First-principles data

Q: What does DFT-PBEsol give for Mo at the B position in cubic BAs (charge +1, 2 unpaired electrons) (remark: from a small supercell, whose images affect the defect strongly)?
A: The Mo–As distance to the 4 nearest As neighbors is 2.36 angstrom and the k_stretch(Mo–As) for the 4 nearest As atoms is 15.1 eV/Å².

Q: What does DFT-HSE06 give for Mo on Ga's site in zinc-blende GaAs (space group F-43m) (charge +1, 2 unpaired electrons) (remark: from a small supercell, whose images affect the defect strongly)?
A: The Mo–As distance to the 4 nearest As neighbors is 2.47 angstrom and the k_stretch(Mo–As) for the 4 nearest As atoms is 8.6 eV/Å².